HfZrO4 (Pc), vacancy of O next to a vacancy of Zr, an ordered alloy, in its lowest form at each charge
functional: HSE06
remark: not checked against measurements
lowest principal elastic dipole moment at charge -2 and E_F = E_v (positive sign: defect expands the lattice): 1.4 eV
second-largest principal value of the elastic dipole tensor P_ij at q = -2 with the Fermi level at the valence band edge (positive sign for expansion): 7.9 eV
P_1 in the -2 charge state for E_F = E_v (elastic dipole principal values ordered P_1 ≥ P_2 ≥ P_3, positive for dilatation of the crystal): 15.2 eV

(Ga, Ta)-codoped t-ZrO2 (P42/nmc) with dopants on 12.5% and 12.5% of cation sites, respectively, zero pressure, one Zr24Ga4Ta4O64 SQS
functional: PBEsol
remark: not checked against measurements
shortest cell edge in the pseudocubic setting: 5.028 Å
intermediate-length cell edge in the pseudocubic setting: 5.033 Å
longest cell edge in the pseudocubic setting: 5.218 Å

one F atom replacing one O atom in a-InGaZnO4, host O site (original neighbors: Ga 1.89 Å, Zn 2.02 Å, In 2.18 Å), Fermi level: CBM, references: 1/2 F2, 1/2 O2
functional: DD-PBE0
remark: a learned potential made the glass; not checked against measurements; one site in one model
formation energy of the defect in the +1 charge state: -0.58 eV
formation energy of the defect in the -1 charge state: 1.25 eV

gaseous Si(NMe2)3(OMe), name: tris(dimethylamino)(methoxy)silane
functional: ωB97M-V//ωB97X-D3(BJ)
remark: not checked against measurements
vertical ionization energy: 7.93 eV
adiabatic ionisation potential (AIP): 7.31 eV